Computed values

With DD-RSH-CAM, we obtain for MgSi16O32 (P2/m) a theoretical electronic band gap of 5.19 eV.
With DFT (r2SCAN), we obtain for thallium purple bronze TlMo6O17 a magnetic moment of 0.00 μB per atom.
With the study of adsorption in BEEF-vdW (on RPBE's structures), we obtain for the (10-10) surface of tantalum aluminum carbide (Ta3AlC2) (P6_3/mmc) a Bayesian error estimate for the CO adsorption energy (BEEF-vdW) of 0.11 eV.
With DFT (r2SCAN), we obtain for kagome CoSn a formation energy of the most stable exchange antisite pair of 3.48 eV.